First-principles data

With B3LYP, we obtain for FeSi-type osmium monosilicide in P2_13 ((111) in-plane biaxial strain of -2%) a calculated direct band gap of 1.485 eV. In the lab, unstrained OsSi (cubic, P213) shows a band gap of 0.34 eV.
With PBEsol, we obtain for ordered Sn0.5Si0.5 in Pmma ((010) in-plane biaxial strain of -1%) a length of lattice vector a of 4.206 Å, a b of 4.205 Å, a unit cell dimension c of 11.93 Å, a crystallographic density Dx of 4.623 g cm⁻³, a ⟨dNN⟩ of 2.542 Å and a minimum first-shell distance around Si of 2.427 Å.
Calculations on BiTiO3 in R-3c with r2SCAN yield a crystallographic density Dx of 8.369 g cm⁻³, a ⟨dNN⟩ of 2.097 Å, a length of lattice vector a of 5.737 Å, a unit cell dimension c of 12.73 Å and an average of the 6 shortest interatomic distances from the Ti site of 2.024 Å.
Calculations on Sc2GaAlN4 in Pmm2 with PBEsol yield a harmonic average of the effective mass of holes over crystal directions of 0.466 m_0.
With PBEsol, we obtain for TaNbO5 in I4mm (at 6 GPa) a length of lattice vector a of 5.211 Å, a unit cell dimension c of 9.324 Å, a crystallographic density Dx of 4.641 g cm⁻³, a ⟨dNN⟩ of 1.880 Å, a minimum first-shell distance around O of 1.854 Å and a longest O–X distance (X = first-shell neighbor) of 1.908 Å.
With LDA, we obtain for CsKO in F-43m (remark: without LO-TO splitting) a highest Γ-point phonon frequency of 193 cm-1.
Calculations on Ge2As2O5 in P-3m1 with LDA (remark: doubtful: it includes the strain energy of another functional's geometry) yield a heat of formation of -0.89 eV/atom.
Calculations on a sheet of SnGePCl with rev-vdW-DF2 (remark: doubtful) yield a harmonic average of the effective mass of holes over crystal directions of 0.571 m_0.
With RPBE, we obtain for zinc-blende indium(III) phosphide ((001) in-plane biaxial strain of +1.2%) a harmonic average of the effective mass of holes over crystal directions of 0.128 m_0. Measurements on unstrained InP (F-43m) find a hole mass of 0.4 m_e (averaged).
With HSE06@PBE, we obtain for HfZrS3Se in P3m1 (+2% uniaxial deformation along [0001], cell otherwise fixed) a calculated bandgap of 1.22 eV.
With r2SCAN+rVV10, we obtain for WMo2VSeO7 in Cm (remark: doubtful: it includes the strain energy of another functional's geometry) a heat of formation of -1.92 eV/atom.
Calculations on Ga5NSb4 in I-4 with PET-MAD-S 1.6 (machine-learned potential) yield a VRH shear modulus G of 35.66 GPa, a Young's modulus (Voigt–Reuss–Hill average) of 89.08 GPa, a C11 of 99.23 GPa, a C12 of 34.11 GPa, a C13 of 42.83 GPa and a C33 of 94.82 GPa.
Calculations on Li4Co3OF8 in Cm with r2SCAN yield a minimum first-shell distance around F of 1.931 Å and a longest F–X distance (X = first-shell neighbor) of 2.216 Å.
With LDA, we obtain for NbPtTe4 in P2/m (at a pressure of 3 GPa) a mean density of states in a window of roughly ±0.2 eV centred on EF of 0.651 states/eV per atom.
With RPBE, we obtain for InNaO in P4/mmm a calculated bandgap of 0.00 eV.
Calculations on a sheet of HfSeTe with PBEsol yield a workfunction of 4.82 eV.